r2SCAN with spin-orbit coupling, by independent particles and with the shift to HSE06's gap, at long wavelengths predicts that Bi<sub>2</sub>Br<sub>3</sub>CuO<sub>2</sub> (space group Cmcm) (gap: HSE06, wavelength: 589, thickness: 500) has a static refractive index (independent-particle approximation with spin-orbit coupling) of 2.40 and a zero-frequency IPA birefringence including spin–orbit interaction of 0.180.
r2SCAN with spin-orbit coupling, by independent particles and with the shift to HSE06's gap, at long wavelengths predicts that AgReO4 (space group I41/a) (gap: HSE06, wavelength: 1550, thickness: 500) has a static refractive index (independent-particle approximation with spin-orbit coupling) of 2.17 and a zero-frequency IPA birefringence including spin–orbit interaction of 0.034.
PBE with spin-orbit coupling, by independent particles and with the shift to HSE06's gap, at long wavelengths gives At<sub>4</sub>BeIn<sub>2</sub> (space group P2<sub>1</sub>) (gap: HSE06, wavelength: 589, thickness: 500) a static refractive index (independent-particle approximation with spin-orbit coupling) of 2.83 and a zero-frequency IPA birefringence including spin–orbit interaction of 0.117.
PBE with spin-orbit coupling, by independent particles and with the shift to HSE06's gap, at long wavelengths predicts that demicheleite-(Cl) (BiClS) (space group Pnma) (gap: HSE06, wavelength: 900, thickness: 500) has a static refractive index (independent-particle approximation with spin-orbit coupling) of 2.91 and a zero-frequency IPA birefringence including spin–orbit interaction of 0.256.
PBE with spin-orbit coupling, by independent particles and with the shift to HSE06's gap, at long wavelengths gives Tl<sub>2</sub>Hg<sub>3</sub>Se<sub>4</sub> (thallium mercury selenide) (space group C2/c) (gap: HSE06, wavelength: 589, thickness: 500) a static refractive index (independent-particle approximation with spin-orbit coupling) of 3.25 and a zero-frequency IPA birefringence including spin–orbit interaction of 0.245.
PBE with spin-orbit coupling, by independent particles and with the shift to HSE06's gap, at long wavelengths predicts that ordered HgSe<sub>0.25</sub>S<sub>0.75</sub> (space group Pm) (gap: HSE06, wavelength: 589, thickness: 500) has a static refractive index (independent-particle approximation with spin-orbit coupling) of 2.71 and a zero-frequency IPA birefringence including spin–orbit interaction of 0.505.
PBE with spin-orbit coupling, by independent particles and with the shift to HSE06's gap, at long wavelengths gives PtS<sub>2</sub> (platinum sulfide) (space group P2<sub>1</sub>/c) (gap: HSE06, wavelength: 1550, thickness: 500) a static refractive index (independent-particle approximation with spin-orbit coupling) of 3.08 and a zero-frequency IPA birefringence including spin–orbit interaction of 0.870.
PBE with spin-orbit coupling, by independent particles and with the shift to HSE06's gap, at long wavelengths predicts that Rb₂AgIrCl₆ (space group Fm3̄m) (gap: HSE06, wavelength: 589, thickness: 500) has a static refractive index (independent-particle approximation with spin-orbit coupling) of 2.06 and a zero-frequency IPA birefringence including spin–orbit interaction of 0.000.